DFT results

Q: What does r2SCAN+rVV10 give for the etch step (*O)3Si(NH2) + H2O(g) → (*O)2Si(NH2)(OH) + *OH (H2O breaking the Si-O back bond) on α-cristobalite SiO2(101) with 4.9 single silanols per nm² (1.63 nm² cell) (remark: not checked against measurements)?
A: The adsorption energy before reaction (negative if bound) is -0.76 eV.